DFT results

| compound | symmetry | system | functional | remark | result |
|---|---|---|---|---|---|
| zinc-blende gallium(III) phosphide | F-43m, no. 216 | As_Ga, net spin 1 μB at charge +1 and 0 μB at charge 0 | HISS | such values missed their lab check | energy released on relaxing charge state +1 from the equilibrium geometry of charge state 0 to its own 0.19 eV; HR factor, q = +1, starting at the q = 0 geometry 6.4; 1D effective phonon energy ħΩ, charge +1, +1/0 CCD 28 meV; energy released on relaxing charge state 0 from the equilibrium geometry of charge state +1 to its own 0.20 eV; HR factor, q = 0, starting at the q = +1 geometry 6.6; 1D effective phonon energy ħΩ, charge 0, +1/0 CCD 28 meV |
| beta-Si3N4 | P63/m | Tc on Si's site, net spin 0 μB at charge -1 and 1 μB at charge -2 | DFT-HSE06 | such values missed their lab check | energy released on relaxing charge state -1 from the equilibrium geometry of charge state -2 to its own 0.92 eV; HR factor, q = -1, starting at the q = -2 geometry 23; 1D effective phonon energy ħΩ, charge -1, -1/-2 CCD 34 meV; energy released on relaxing charge state -2 from the equilibrium geometry of charge state -1 to its own 0.77 eV; HR factor, q = -2, starting at the q = -1 geometry 20; 1D effective phonon energy ħΩ, charge -2, -1/-2 CCD 31 meV |
| monoclinic HfO2 | P21/c | interstitial H next to interstitial O, net spin 1 μB at charge -2 and 0 μB at charge -3, in a metastable form at charge -3 | DD-r2SCAN | one charge is never the lowest (negative U); the pair isn't bound at some charges; such values missed their lab check | energy released on relaxing charge state -2 from the equilibrium geometry of charge state -3 to its own 2.75 eV |
| bixbyite indium(III) oxide | - | Va_In-Mg_In complex, on the In site with 6 O neighbours at a mean 2.18 Å and the In site with 6 O neighbours at a mean 2.19 Å, net spin 3 μB at charge +1 and 2 μB at charge 0 | DFT-HSE06 | the same atoms are lower as another defect; such values missed their lab check | energy released on relaxing charge state +1 from the equilibrium geometry of charge state 0 to its own 0.73 eV; HR factor, q = +1, starting at the q = 0 geometry 22; 1D effective phonon energy ħΩ, charge +1, +1/0 CCD 26 meV; energy released on relaxing charge state 0 from the equilibrium geometry of charge state +1 to its own 1.07 eV; HR factor, q = 0, starting at the q = +1 geometry 31; 1D effective phonon energy ħΩ, charge 0, +1/0 CCD 30 meV |
| wurtzite zinc(II) oxide | - | Pb_Zn, net spin 1 μB at charge +1 and 0 μB at charge 0 | HISS | such values missed their lab check | energy released on relaxing charge state +1 from the equilibrium geometry of charge state 0 to its own 0.92 eV; HR factor, q = +1, starting at the q = 0 geometry 19; 1D effective phonon energy ħΩ, charge +1, +1/0 CCD 44 meV; energy released on relaxing charge state 0 from the equilibrium geometry of charge state +1 to its own 0.89 eV; HR factor, q = 0, starting at the q = +1 geometry 20; 1D effective phonon energy ħΩ, charge 0, +1/0 CCD 40 meV |
| diamond-cubic germanium | Fd-3m, no. 227 | O_i-Bi_Ge complex, net spin 1 μB at charge 0 and 0 μB at charge -1 | DD-r2SCAN | one charge is never the lowest (negative U); the pair isn't bound at some charges; such values missed their lab check | energy released on relaxing charge state 0 from the equilibrium geometry of charge state -1 to its own 0.22 eV; HR factor, q = 0, starting at the q = -1 geometry 24; 1D effective phonon energy ħΩ, charge 0, 0/-1 CCD 9 meV; energy released on relaxing charge state -1 from the equilibrium geometry of charge state 0 to its own 0.42 eV; HR factor, q = -1, starting at the q = 0 geometry 27; 1D effective phonon energy ħΩ, charge -1, 0/-1 CCD 15 meV |
| monoclinic zirconium dioxide | P21/c, no. 14 | N_i, net spin 0 μB at charge +1 and 1 μB at charge 0, in a metastable form at charge +1 | DD-r2SCAN | a lower electronic state was found; one charge is never the lowest (negative U); from an extrapolated curve; such values missed their lab check | energy released on relaxing charge state 0 from the equilibrium geometry of charge state +1 to its own 4.43 eV |
| wurtzite aluminum nitride | - | Va_N-Va_Al complex, net spin 0 μB at charge 0 and 1 μB at charge -1 | DD-r2SCAN | a lower electronic state was found; such values missed their lab check | energy released on relaxing charge state 0 from the equilibrium geometry of charge state -1 to its own 1.33 eV; HR factor, q = 0, starting at the q = -1 geometry 37; 1D effective phonon energy ħΩ, charge 0, 0/-1 CCD 32 meV; energy released on relaxing charge state -1 from the equilibrium geometry of charge state 0 to its own 1.46 eV; HR factor, q = -1, starting at the q = 0 geometry 37; 1D effective phonon energy ħΩ, charge -1, 0/-1 CCD 36 meV |